Within PBE+D3(BJ), a free-standing 2D crystal of La2C2IBr in Cm, monoclinic (1L) is found to have a mean nearest-neighbour distance of 2.322 angstrom, a vertical distance between the top and bottom atoms of 7.165 angstrom, a lattice parameter a of 4.081 angstrom and a cell length b of 7.470 angstrom.
Measurements on SiO2 (quartz, P3121) find a mean surface energy of 0.78 J/m² (powder). the alpha-quartz silica (0001) surface (thickness t = 7.4 Å) was studied in PBE, where its surface energy γ equals 2.22 J/m2.
HfWVIrO8 in Pmmm, orthorhombic was studied in LDA (remark: doubtful), where its formation energy from the elements equals -2.57 eV per atom.
the AlB2P3 (110) surface in Cmc2_1, orthorhombic (thickness t = 10.3 Å) was studied in PBE, where its E_vac − E_CBM equals 4.11 eV.
Within vdW-DF-cx, a (10-11) slab of CaZn2Sb2 (approx. thickness 14 Å, Sn instead of the outermost Zn) is found to have an E_vac − E_VBM of 3.61 eV.
A bismuth-for-zirconium substitution in ZrSiC2 in P6_3mc, hexagonal (1 out of 8) was studied in MS2, where its calculated width of the largest electronic gap close to EF equals 0.424 eV and its calculated HOMO-LUMO energy gap ΔEHL equals 0.000 eV.
PbSnSSe in R3m, rhombohedral was studied in PBEsol, where its lattice parameter a equals 4.189 angstrom and its lattice constant c equals 20.52 angstrom.
A free-standing 2D crystal of germanium phosphide (GeP) in C2/m, monoclinic (layer count 2) was studied in PBEsol+D3(BJ), where its E_vac − E_CBM equals 4.26 eV.
Se substituting for Cl (site 2 of 3) in Cs6Cl5Br in Cmmm (10% Se) was studied in PBEsol, where its net magnetic moment of the simulation cell (spin only) equals 1 Bohr magnetons and its highest spin moment of any atom equals 0.343 Bohr magnetons.
A free-standing 2D crystal of ZrSnSe4 in P2/m, monoclinic (1L) was studied in PBE+D3(BJ), where its formation energy from the elements equals -0.70 eV per atom.
Within PBE0, Sc2InAl2N5 in R3m, rhombohedral is found to have a calculated width of the largest electronic gap close to EF of 2.689 eV and a calculated HOMO-LUMO energy gap ΔEHL of 2.689 eV.
Within PBE, the Ti2Ag (001) surface in I4/mmm, tetragonal (thickness t = 6.0 Å) is found to have a calculated bandgap of 0.00 eV.